First-principles data

DFT (PBE) gives Zr2CN (P3m1) an E_f of -1.38 eV/atom.

DFT-LDA gives TiVO4 (Pmn2_1) (remark: doubtful: it includes the strain energy of another functional's geometry) an E_f of -3.05 eV/atom.

LAK predicts that ordered AlAs0.75Sb0.25 (Pmm2) has an E_f of -0.47 eV/atom.

PBE+U predicts that Ni2Zn2Ta2O9 (P-3c1) has an E_f of -2.35 eV/atom.